Calculated properties

Ba2SrGa2O6 (I4/mmm, no. 139) by r2SCAN meta-GGA -> nearest-neighbour bond length d(Ga–O) 1.88 Å, nearest-neighbour bond length d(Sr–O) 2.59 Å, nearest-neighbour bond length d(Ba–O) 2.75 Å